NbCoCu4 (F-43m), -3% biaxial strain in the (001) plane by DFT-HSE06 -> volume 12.0 Å³/atom
SrCa2MoN4 (Pmn2_1, no. 31), at 8 GPa by DFT-PBEsol -> volume 13.9 Å³/atom